Computed values

Calculations on Pd₂Co₃Ni₂ [R3m, no. 160] with EAM (force field) yield a volume of 12 A^3/atom.